Simulation summary

Calculations on an S atom (in a molecule with no bond to the surface; bonded to 2 C; accepting an H bond from O) of intact adsorbed Et2S on (101) face of alpha-cristobalite SiO2 carrying 4.9 hydroxyls per square nanometre as single silanols (coverage 0.61 per nm²) with PBEsol ΔSCF on r²SCAN+rVV10 geometries (remark: its lab check passed, but had no case like this) yield a BE(S 2p3/2) relative to E_vac of the surface prior to adsorption (single-line experimental calibration) of 168.58 eV. With rev-vdW-DF2//r²SCAN+rVV10, we obtain for InMe3 adsorbed on bare tetragonal SrTiO3(001), TiO2-ended (coverage 0.83 per nm², reacted: split into InCH3 (on O) and 2 × CH3 (on Ti), 2 In-C bonds opened) (remark: not checked against measurements; the real surface's reconstruction is left out) an E_ads for reactive adsorption from the gas phase (negative if exothermic) of -1.34 eV. Calculations on interstitial H near the interface of pseudomorphic Si on Si0.75Ge0.25(001) (4.1 Å into the Si from interface 1, bonded to 2 Si at charge +1, bonded to 1 Si at charge -1) with r2SCAN (remark: one site in one model; a metastable level in HSE06; the same calculation in HSE06 missed its lab check) yield a thermodynamic charge transition level ε(+1/0) referenced to the Si0.75Ge0.25 valence band maximum of 0.39 eV and a thermodynamic charge transition level ε(0/-1) referenced to the Si0.75Ge0.25 valence band maximum of 0.34 eV. With r²SCAN ΔSCF, we obtain for an In atom (neighbours O at 2.08, 2.08, 2.12, 2.13 and 2.34 Å; nearest metal In at 2.94 Å; 2.32 Å from the defect) at an O vacancy (charge +2; the missing O was bonded to 3 In; nearest metals In at 2.3 Å, In at 2.4 Å, In at 2.8 Å, In at 3.6 Å and In at 3.6 Å) in amorphous 4:1:1 indium-gallium-zinc oxide (remark: not checked against measurements; a learned potential made the glass; includes a lasting rearrangement of the glass; without the cell's charged background, about 0.2 eV higher per unit of positive charge) a XPS chemical shift ΔE_b of the In 3d level relative to its mean in the defect-free film of 0.56 eV. Calculations on Zn substituting for Ti in anatase (titanium dioxide) (net spin 1 μB at charge -1 and 0 μB at charge -2) with r2SCAN (remark: one charge is never the lowest (negative U); from an extrapolated curve; such values missed their lab check) yield a reorganisation energy λ for q = -1, starting at the q = -2 equilibrium geometry of 0.90 eV and a Huang–Rhys factor for lattice relaxation after the charge-state change -2 → -1, evaluated in charge state -1 of 21. Calculations on an O atom (bonded to 2 In and 2 Zn; 3.45 Å from the defect) at interstitial H (charge -1; as a hydroxyl; nearest metals Zn at 2.4 Å, Zn at 2.9 Å, In at 2.9 Å, Zn at 2.9 Å and In at 3.0 Å) in amorphous oxide of In and Zn in the atomic ratio 1:3 with LAK on r²SCAN geometries (remark: such values missed their lab check; a learned potential made the glass; it may ionize in a larger cell; metals trap two of the electrons, and in HSE06 such forms are almost never as stable as charge +1; includes a lasting rearrangement of the glass) yield an oxygen-17 quadrupolar coupling C_Q of -2.46 MHz. With rev-vdW-DF2, we obtain for an ordered monolayer of the amine C8H19N (R-NH2 → RNH2*, R = octyl) on bare (1-102)-oriented α-Al2O3 substrate (2.74 molecules per nm², 2 per cell) (remark: this kind of calculation missed its lab check; such tilts were far too large) a mean chain tilt from the substrate normal of 61.5 deg. With harmonic transition-state theory on optB88-vdW//rev-vdW-DF2, we obtain for the reaction SiH3SiH2SiH2* → SiH3SiH2* + SiH2* on Sc/Si-terminated ScSi(010) (axes c < a < b) (remark: the same calculation in rev-vdW-DF2 missed its lab check on barriers) a log10 of the reverse rate coefficient in s⁻¹ per surface site at 300 °C, for unit coverages of the reacting species of 3.4.